Computed values

Ru2GaSn [Fm-3m] | r2SCAN | closest Ru–Ga contact distance 2.69 Å | closest Ru–Sn contact distance 2.69 Å